regular Si-O bond near the interface of SiO2 on the polar faces of GaN, 1.3 Å into the amorphous SiO2 from interface 1, the Ga face, (0001), of GaN against SiO2, total charge 0, reaction: Si-O + H2O → Si-OH + H-O by r2SCAN+rVV10 + transition-state theory with a kT/h prefactor (remark: one path at one site in one model; an end point may not be fully relaxed; more than one step, with one saddle converged; the products have a lower arrangement; not checked against measurements) → log10 of the ZPE-corrected reverse rate constant in s⁻¹ at 125 °C -13.2, log10 of the ZPE-corrected reverse rate constant in s⁻¹ at 400 °C -2.3
amorphous InGaZnO$_{4}$, O atom (neighbours Ga at 1.86 Å (which has 4 O), Zn at 1.98 Å (4 O), Zn at 2.24 Å (4 O), In at 2.25 Å (5 O); 2.43 Å from the defect) at an O vacancy (charge +2; the missing O was bonded to 2 In, 1 Ga and 1 Zn; nearest metals Ga at 2.1 Å, In at 2.4 Å, Zn at 2.6 Å, In at 2.8 Å and Zn at 3.2 Å) by HSE06 ΔSCF on r2SCAN geometries (remark: not checked against measurements; a learned potential made the glass; includes a lasting rearrangement of the glass; without the cell's charged background, about 0.2 eV higher per unit of positive charge) → O 1s core-level shift (CLS) from the mean O binding energy in the pristine film 0.67 eV
hexagonal VSi$_{2}$ [P6$_{2}$22], freestanding [0001]-oriented nanowire, 0.48 nm in diameter,, 9 atoms/cell, cell formula V$_{3}$Si$_{6}$, 300 K, I ∥ wire axis by PBEsol on rescaled r2SCAN geometries (remark: not checked against measurements; partly reconstructed from the ideal cut; functionals differ widely on its moments) → conductance in the ballistic limit 1.08 G₀, specific ballistic conductance G$_{b}$/A 0.471 ×10¹⁵ S/m², ratio of ballistic conductance per cross-sectional area to that of the bulk 1.08, bulk-normalized conductivity (CRTA, same τ as bulk) 0.981, percentage of ballistic conductance carried by majority-spin electrons 53 %
gaseous SiMe(NHMe), name: methyl(methylamido)silicon by B2GP-PLYP-D3(BJ)//ωB97X-D3(BJ) (remark: not checked against measurements) → VIE 8.11 eV, IE_ad 7.64 eV
the asymmetric 64° grain boundary (-1 -3 5)/(-2 0 1) in MnP-type NiSi by LAK + Landauer transport (remark: the same calculation in r2SCAN missed its lab check on pure metals' clean boundaries) → area-normalized resistance 2.40 fΩ m², electron reflection coefficient R (mean), ($\bar{1}$ $\bar{3}$ 5) side incidence 56.1 %, electron reflection coefficient R (mean), ($\bar{2}$ 0 1) side incidence 61.3 %, G/A (Landauer) 0.2449 ×10¹⁵ S/m²
hydroxylated monoclinic HfO2(-111), with 2.3 terminal OH and 2.3 bridging OH per nm², N atom (in C6H17HfN2; bonded to 2 C and Hf) of the adsorbed product of the step O-Hf(NEtMe)3* → O-HfH(NEtMe)2* + MeN=CHMe (earlier: Hf(NEtMe)4 binds at O-H and loses NEtMe as HNEtMe), coverage 0.76 per nm² by r2SCAN on r2SCAN+rVV10 geometries (remark: the product may have lower forms) → atoms-in-molecules (AIM) charge on N in the ground state -1.32 e, final-state Bader charge of N, including the core-hole charge -1.21 e, adsorbate's uptake of Bader electrons in response to core ionisation (overstates the charge transfer) 0.21
Te_Se defect in a free-standing GaSe monolayer by HSE (remark: the defect holds the carrier little better than the perfect sheet does; the carrier is lower when delocalised; such values missed their lab check) → (0/−) charge transition level above the VBM 3.33 eV, (0/−) charge transition level below the CBM -0.48 eV, ε(0/-1) − E$_{vac}$ -2.98 eV
reaction SiH$_{2}$Cl$_{2}$(a) → SiHCl$_{2}$(a) + H(a) on δ-Ni$_{2}$Si(100), Ni termination, b < a < c axis convention by r2SCAN+rVV10//rev-vdW-DF2 (remark: the same calculation in rev-vdW-DF2 missed its lab check; it probably has a faster way to split) → E$_{TS}$ − E$_{IS}$, with the adsorbed reactant as initial state 0.08 eV, transition-state level on the energy profile, with the gas-phase reactant as zero -2.08 eV